Computed values

The etch step (*Si)2GeH2 → the surface without it + GeH2(g) (GeH2 leaving; once the site has reacted with 1 H2) on (100) surface of Si0.5Ge0.5 in the 2×1 reconstruction with one H at each end of every dimer (at the Ge that starts bonded to H at 1.53, H at 1.54, Si at 2.39 and Si at 2.40 Å, whose 2.40 Å bond breaks, whose 2.39 Å bond breaks, 1.22 nm² cell) was studied in r²SCAN+rVV10 (remark: its k-points omit Γ, so the gap may be too wide; one random arrangement of the alloy), where its E_HOMO (slab, before reaction, vs. vacuum) equals -5.06 eV, its slab conduction band minimum (CBM) including surface states, relative to vacuum, before reaction equals -3.34 eV, its slab HOMO energy vs. vacuum after reaction, with any gas-phase product removed equals -5.16 eV and its vacuum-referenced energy of the slab's lowest unoccupied state after reaction and desorption of any volatile product equals -4.44 eV. The reaction O-H* + Si(OMe)4 + NH3 → O-Si(OMe)3* + MeOH + NH3 (first ligand exchange) on OH-terminated α-cristobalite SiO2(101) with 4.9 OH nm⁻² as single silanols (1.63 nm² cell) was studied in r²SCAN+rVV10, where its pre-reaction HOMO level of the slab relative to E_vac equals -8.31 eV, its lowest unoccupied orbital energy of the unreacted slab on the vacuum scale equals -1.60 eV, its energy of the slab's highest occupied state with respect to vacuum after reaction and desorption of any gaseous byproduct equals -7.26 eV and its E_LUMO − E_vac of the slab after reaction, with any gaseous byproduct removed equals -0.81 eV.